RPBE on r2SCAN geometries predicts that tantalum diffusion via vacancies in AlOs [Pm-3m, No. 221] (Ta substituting for Os together with an Os vacancy as the initial state, whose lowest-energy solute-vacancy complex places Ta on an Al site) (remark: not checked against measurements; the host rearranges differently round the pair and the lone vacancy) has an E_b(solute–vacancy), with E_b > 0 for attraction of 0.89 eV.
HISS predicts that O interstitial near the amorphous SiO2/amorphous InGaZnO4 interface (InGaZnO4 (amorphous), 5.7 Å in from interface 1, first coordination shell 1 In + 1 O + 1 Zn at defect charge +2 vs. 2 Ga + 1 In + 1 Zn at -2) (remark: one site in one model; a metastable level in HSE06; the glass itself may hold the carrier; the defect moves or rebonds away from this site; the same calculation in HSE06 missed its lab check) has a (0/-1) charge transition level above the VBM of amorphous InGaZnO4 of 3.07 eV.
HSE06-D3(BJ)//r2SCAN+rVV10 predicts that the reaction O-H* + SiMe3(NHSiMe3) + H2O → O-SiMe3* + SiMe3(NH2) + H2O (first ligand exchange) on α-cristobalite SiO2(101) surface with 4.9 single silanol groups/nm² (1.63 nm² surface cell) (remark: not checked against measurements) has an E_ads of both molecules co-adsorbed before reaction, negative when bound of -1.62 eV, a reaction energy after byproduct desorption, relative to the separated reactants of -0.79 eV, a reaction energy ΔE at the best site sampled, with reactants and products at infinite separation of -0.88 eV, an energy change on going from infinitely separated reactants to surface-bound products, before any desorb of -2.39 eV and a desorption energy of the two gas-phase products of 1.59 eV.
DFT-PBEsol gives layered hexagonal AlN, held flat, with Zr substituted on 6.25% of cation sites and 2.08% of cation sites left vacant for charge compensation (epitaxially strained to the (0001) plane of the wurtzite phase at 0% biaxial strain, single Al44Zr3N48 SQS) (remark: not checked against measurements) a relative energy (wurtzite film = 0) of 290.4 meV per formula unit.
harmonic transition-state theory on r2SCAN+rVV10//rev-vdW-DF2 predicts that I atom transfer from adsorbed AlHI to the Al-terminated NiAl(100) surface, leaving AlH* (remark: the same calculation in rev-vdW-DF2 missed its lab check on barriers) has a base-10 logarithm of the forward reaction rate constant in s⁻¹ at 200 °C of 10.1, a base-10 logarithm of the forward reaction rate constant in s⁻¹ at 300 °C of 10.5, a base-10 logarithm of the forward reaction rate constant in s⁻¹ at 400 °C of 10.7 and a log10 k_b (s⁻¹ per site, unit coverages) at 300 °C of 5.8.
r2SCAN+rVV10 gives F dopant on the N sublattice at the (21-30)-plane 180° domain wall in wurtzite GaN (IDB* structure, kink-kink separation 2.5 cells, kink-mediated wall motion using the existing kinks, defect charge state q = +2, areal density 1/(87 Å²) on the wall) a shortest bond length of F at its most favourable position at the domain wall of 2.09 Å, a QTAIM (Bader) net charge of F at its lowest-energy position at the domain wall of -0.83 e, a minimum bond length at F in the domain where the defect is lowest in energy of 2.17 Å and a Bader atomic charge of F in the domain where it is most stable of -0.83 e.
harmonic transition-state theory on optB88-vdW//rev-vdW-DF2 gives hfac* + HCOOH* → Hhfac* + HCOO* on Rh(100) (Hhfac: hexafluoroacetylacetone (enol), hfac: hexafluoroacetylacetonate) (remark: the same calculation in rev-vdW-DF2 missed its lab check on barriers) a log10 k_b (s⁻¹ per site, unit coverages) at 300 °C of 8.4.
r2SCAN+rVV10//rev-vdW-DF2 gives the decomposition of adsorbed BH2N(C(CH3)(NCH3))(CH3) to adsorbed BHN(C(CH3)(NCH3))(CH3) and adsorbed H over Ru(10-11) (remark: the same calculation in rev-vdW-DF2 missed its lab check; a lower, chelated state may have been missed) a barrier height from the adsorbed reactant to the transition state of 0.16 eV.
HSE06-D3(BJ) on r2SCAN+rVV10 geometries predicts that SnSSe (S/Sn/Se, bottom to top) atop monolayer HfSe2, AbC CaB stacking (site order bottom to top, uppercase = anion, coherently strained layers) (remark: not checked against measurements; sensitive to the layer spacing, which this method didn't relax) has a stacking energy relative to AbC AbC of 136.02 meV per unit cell.
rev-vdW-DF2 predicts that Ru(CO)4 adsorbed on Ru/Si-terminated CsCl-type RuSi(110) precovered with 4.1 CO per nm² (0.97 nm² cell) (remark: it may split as it lands) has a net QTAIM charge on the adsorbate of -0.47 e, an adsorption-induced work function shift Δφ of 0.21 eV and a largest harmonic frequency of the adsorbed species of 2030 cm-1.
r2SCAN+rVV10 predicts that the band of the Hf-N stretch of N bonded to two C and Hf (mixed with the rock of CH3 bonded to N; rock of CH3 bonded to C; one mode per cell) at the reacting site after the step N-H* + Hf(NEtMe)4 → N-Hf(NEtMe)3* + HNEtMe on AlN(10-10), with one NH2 on each top Al and one H on each top N (0.9 nm² cell) (remark: noisy force constants; the product may have lower forms) has a harmonic frequency of 558 cm-1 and a harmonic wavenumber ν̃ of the deuterated analogue (D instead of H) of 482 cm-1.
hybrid DFT (HSE06) gives gold at an interstitial site (Au_i) in alpha-AlF3 (remark: a lower state may be missing; spin-orbit coupling matters here, and is left out; less sure for a partly filled d or f shell; the host's gap may be too narrow; this method missed its lab check) a (1+/2+) CTL above the VBM of 1.94 eV, a (1+/2+) CTL below the CBM of 8.61 eV, a (1-/1+) CTL above the VBM of 7.28 eV and a (1-/1+) CTL below the CBM of 3.27 eV.
LAK on r2SCAN geometries predicts that a Ga atom (with a share of the trapped electrons; neighbours O at 1.85, 1.89 and 1.92 Å; nearest metal Zn at 2.47 Å; 4.17 Å from the defect) at interstitial H (charge -1; as a hydroxyl; nearest metals Zn at 2.4 Å, Ga at 2.4 Å, Zn at 2.5 Å, Zn at 2.7 Å and Zn at 2.7 Å) in Ga-Zn-O in the amorphous phase (Ga:Zn at. ratio 1:5) (remark: such values missed their lab check; a learned potential made the glass; metals trap two of the electrons, and in HSE06 such forms are almost never as stable as charge +1; includes a lasting rearrangement of the glass) has a quadrupole interaction constant C_Q of the ⁷¹Ga nucleus of -19.4 MHz and an electric-field-gradient (EFG) asymmetry η of 0.55.
PBEsol on HSE06 geometries predicts that As on Ga's site next to a vacancy of Ga in zinc-blende GaAs [F-43m] (charge -2, spin 1/2, about Cs symmetry, nucleus: As with 3 Ga at 2.46 Å and 1 As at 2.58 Å, with the most spin) (remark: the isotropic part lacks core polarization; in a test radical the isotropic part was over 25% off the all-electron value) has an isotropic part of the ⁷⁵As hyperfine interaction of 208 MHz and a ⁷⁵As anisotropic hyperfine constant b (A∥ = a + 2b) of 44.8 MHz.
ωB97X-D3(BJ) predicts that the transition state of the gas-phase protolysis Ta(OH)3Br2 + H2O → Ta(OH)4Br + HBr (singlet path, step 1 of 2) has a magnitude of ν_imag of 80 cm-1 and a Hirshfeld charge of the first reactant fragment of -0.14 e.
harmonic transition-state theory on RPBE//rev-vdW-DF2 gives transfer of CH2CHCH2 from adsorbed Pt(CH2CHCH2) to the Pt(111) surface, leaving a Pt adatom a base-10 logarithm of the forward reaction rate constant in s⁻¹ at 200 °C of 2.0, a base-10 logarithm of the forward reaction rate constant in s⁻¹ at 300 °C of 3.8, a base-10 logarithm of the forward reaction rate constant in s⁻¹ at 400 °C of 5.1 and a log10 k_b (s⁻¹ per site, unit coverages) at 300 °C of 9.2.
HSE06 ΔSCF predicts that an O atom (bonded to 3 Si at 1.70 to 1.83 Å; 4.1 Å from the defect's centre; 2.0 Å into the amorphous SiO2 from the interface) at an O vacancy (charge +2; 3.1 Å into the amorphous SiO2 from the interface) in a stack of amorphous Al2O3 on amorphous SiO2 (remark: atoms' shifts narrowly missed their lab check; one small model of the interface; atoms move off their sites; includes this model's interface dipole) has an E_B − ⟨E_B⟩ for O 1s (average taken inside the amorphous Al2O3 without the defect) of 3.46 eV.
HSE06+D3(BJ)//r2SCAN+rVV10 predicts that a single Nb adatom on bare Si(100), with buckled dimers (p(2×2)) (remark: the same calculation in r2SCAN+rVV10 missed its lab check on metal adatoms; D3's coefficients switch near this geometry) has an energy change on adsorbing an isolated atom on the surface (negative if bound) of -5.534 eV.
hybrid DFT (HSE06) gives an interstitial H atom near the interface of HfO2 with GaAs(110) (0.0 Å into the GaAs from interface 2, the lower (110) face of GaAs against HfO2, bonded to 1 H at charge +1, bonded to 1 Hf at charge -1) (remark: one site in one model; a metastable level; the defect moves or rebonds away from this site; this method missed its lab check) a thermodynamic charge transition level ε(0/-1) referenced to the GaAs valence band maximum of 0.53 eV, an E_C − E_t (0/-1, GaAs) of 0.72 eV, a (0/-1) charge transition level above the VBM of amorphous HfO2 of 3.63 eV and a trap level (0/-1) below E_C of a-HfO2 of 1.92 eV.
r2SCAN ΔSCF on r2SCAN+rVV10 geometries predicts that a surface Ni atom (bonded to H and 5 Si, and to Si of the adsorbate; 0.2 Å above the adsorbate-free surface's top heavy atom) beside intact adsorbed SiH3(NMe2) on bare NiSi (010) substrate (Pnma axes, b < a, c) (at a coverage of 0.89/nm²) (remark: its lab check passed, but had no case like this; the thin slab distorts; the surface is metastable, as it has a lower form) has a Ni 2p3/2 CLS relative to the substrate component of -0.46 eV, a Ni 2p3/2 BE shift from the substrate line (initial-state part only) of -0.26 eV and a ΔBE_final(Ni 2p3/2) vs. substrate peak of -0.20 eV.
PBEsol on r2SCAN geometries predicts that rhodium diffusion via vacancies in NV2 [P-31m, No. 162] (replacing vanadium, with a vanadium-site vacancy as its partner) (remark: not checked against measurements) has an E_b(solute–vacancy), with E_b > 0 for attraction of 0.46 eV.
PBEsol (partly with r2SCAN force constants) + T-matrix gives interstitial P in MgO [Fm-3m] (charge +3) (remark: not checked against measurements; the defect's scattering is probably a little low; a charged defect's resonance can depend on the cell's size) a lowest resonance frequency in phonon scattering from the phase shifts, including broad resonances of 4.6 THz.
HSE06 at r2SCAN's lattice gives the hydrogen-magnesium pair (H_i–Mg_Sc) in bixbyite O3Sc2 (charge 0, C1 symmetry, local vibrational mode: the highest of 3, mainly a stretch of O-H) (remark: rough, as the stretch pulls hard on its neighbours) a harmonic vibrational frequency of 2925 cm-1.
r2SCAN molecular dynamics predicts that the arsenic recoil atom in AlAs [F-43m, No. 216] (E_PKA = 14.3 eV, single run, coordination 4 Al, 144-atom box, 0 K, recoil angle ≈3° to [111] and 68° to a PKA-to-neighbor bond vector, impact parameter b = 2.1 Å for Al 4.2 Å ahead) has a potential energy relative to the perfect crystal at 675.8 fs of 8.39 eV and a potential energy relative to the perfect crystal at 1011.81 fs of 7.32 eV.
r2SCAN+rVV10//rev-vdW-DF2 predicts that HCOOH* on Ir(111) at an acac precoverage of 3.1 nm⁻² (1.61 nm² cell, acac: acetylacetonate) (remark: the same calculation in rev-vdW-DF2 missed its lab check on clean surfaces; the layer rearranges into a lower form than its reference; the layer has a lower arrangement that the search missed; the search may have missed a lower arrangement of the layer; the clean surface's cell may differ in width; it binds differently on the clean surface) has an adsorption energy difference from the bare surface (positive if weaker) of 0.22 eV.
DFT (r2SCAN) predicts that a Si dangling bond (backed by two Si and one Ge, a centre of the Pb family) near the interface of SiO2 on Si0.5Ge0.5(001) strained to Si (0.9 Å into the Si0.5Ge0.5 from interface 1, total charge +1, reaction: Si-H → bare Si + H in a nearby bond) (remark: one path at one site in one model; more than one step, with one saddle converged; the products have a lower arrangement; only H's modes are counted; the same calculation in HSE06 missed its lab check) has a ZPE(TS) − ZPE(initial state), H isotope of -0.064 eV, a ΔZPE of the forward barrier for D of -0.045 eV, a zero-point vibrational energy correction to the reverse activation barrier, ordinary hydrogen (¹H) of -0.071 eV, a zero-point energy correction to the reverse barrier for deuterium of -0.050 eV, a ZPE correction to the reaction energy (H) of 0.007 eV and a ZPE correction to ΔE_rxn with D in place of H of 0.005 eV.
hybrid DFT (HSE06) gives V_O with 2 La replacing 2 adjacent Hf near the a-HfO2/a-In2O3 interface (d_int = 1.0 Å (in a-HfO2, from interface #1)) (remark: one site in one model; a metastable level; involves a charge at which the stack's own anions bond to each other; this method missed its lab check) a (+2/+1) charge transition level above the VBM of amorphous In2O3 of 1.83 eV.
r2SCAN+rVV10 gives the reaction O-H* + Ga(NMe2)3 → O-Ga(NMe2)2* + HNMe2 (first ligand exchange) on hydroxylated bixbyite In2O3(111) (3.4 bridging OH nm⁻²) (surface cell area 1.78 nm²) (remark: this method missed its lab check on barriers; no saddle was found; the barrier from the intact adsorbed state is unknown; the path is probably at a poor site) an E_a (relative to the path's starting point) of 0.00 eV.
DFT (r2SCAN) predicts that an O atom (bonded to 1 In and 3 Zn; 2.54 Å from the defect) at an O vacancy holding one H (charge -1; as H on metal; the missing O was bonded to 4 Zn; nearest metals Zn at 1.6 Å, Zn at 1.6 Å, Zn at 1.8 Å, Zn at 2.1 Å and Zn at 3.3 Å) in In-Zn-O in the amorphous phase (In:Zn at. ratio 1:2) (remark: not checked against measurements; a learned potential made the glass; it may ionize in a larger cell; metals trap two of the electrons, and in HSE06 such forms are almost never as stable as charge +1; without the cell's charged background, about 0.2 eV higher per unit of positive charge; with the core hole its sign may differ) has an initial-state O 1s core-level binding energy shift relative to the O average in the defect-free film of -0.29 eV and an initial-state ΔBE(O 1s) vs. the same atom without the defect of 0.03 eV.
DFT (r2SCAN) predicts that a free-standing 0.79 nm diameter [110] nanowire of Al3Hf [I4/mmm] (D022 structure, 16 atoms per repeat, as Al12Hf4) has a N_broken/N_bulk for bonds no longer than 3.33 Å in the ideal cut of 33 % and a proportion of under-coordinated atoms in the unrelaxed, as-cut geometry of 88 %.
HSE06 on r2SCAN geometries predicts that 4H-SiC (P63mc) with Pb on 2.78% of the Si sites (1.3×10²¹ cm⁻³) (periodic array of neutral dopants, site beside 4 C (hexagonal), at the undoped r2SCAN lattice, site symmetry 3m, no spin-orbit coupling) (remark: not checked against measurements) has a calculated E_C − E_V of the undoped host of 3.137 eV.
ωB97X-D3(BJ) predicts that gaseous W(PF3)4 (name: tetrakis(trifluorophosphine)tungsten) has a shortest centre–ligand W–P bond distance of 2.215 Å, a maximum W–P distance (central atom to ligand) of 2.338 Å, a smallest angle subtended at tungsten by two bonded phosphorus atoms of 88 deg and a largest P–W–P bond angle of 180 deg.